the third transition state in the aqueous cleavage of the Sc-O bond of ScCl2(H2O)-OSc(OH)2(H2O) (a cluster model of Sc2O3) by H3PO4, 3 further explicit waters, etchant at 1 mol/L, a path on which the metal first binds the new group; at this point: Sc-O breaks | ωB97M-V/SMD//B3LYP-D4 | WBI of the Sc–O bond to the leaving group 0.05 | net atomic charge of the scandium centre from intrinsic atomic orbitals 1.16 e | net atomic charge of the leaving O from IAO population analysis -0.69 e